Simulation summary

Crystal; System; Functional; Remark; Result
CH3CH2OH adsorbed on Ir(111) precovered with 7.8 Cl per nm²; 1.03 nm² cell; rev-vdW-DF2; "the layer rearranges into a higher form than its reference, and a lower one may exist; the search may have missed a lower arrangement of the layer"; "Bader net charge Q_ads 0.14 e; adsorption-induced work function shift Δφ -0.70 eV; ω_max of the adsorbate (harmonic) 3113 cm-1"
NH2 adsorbed on hydroxylated α-Al2O3(1-102), with 4.1 terminal OH and 4.1 bridging OH per nm²; coverage 0.82 per nm², intact; r2SCAN+rVV10; -; "sum of the net atomic Bader charges over the adsorbate -0.08 e; vacuum-level change caused by the adsorbate -0.45 eV; size of the Hirshfeld-partitioned spin moment on the adsorbed species 0.81 μ_B"
CHF3 adsorbed on bare wurtzite ZnO(10-10); coverage 0.75 per nm², intact; r2SCAN+rVV10; -; "sum of the net atomic Bader charges over the adsorbate -0.02 e; vacuum-level change caused by the adsorbate -0.04 eV"
Rh(EtCp)(chd) adsorbed on Rh(211) precovered with 7.3 CO per nm²; 1.78 nm² cell, chd: 1,3-cyclohexadiene; rev-vdW-DF2; -; "Bader net charge Q_ads 0.70 e; adsorption-induced work function shift Δφ -1.34 eV; ω_max of the adsorbate (harmonic) 3126 cm-1"